Computed values

When the neutral Se self-interstitial (Se_i) in Sc8Se3S4 in C2/m (supercell size: 30 atoms) is calculated with GGA-PBEsol, the D(E) averaged from about 0.4 eV below to about 0.4 eV above E_F is 0.488 states/eV per atom.
We ran r²SCAN on InAl3GaP3As2 in Cm and found that its calculated band gap is 1.83 eV.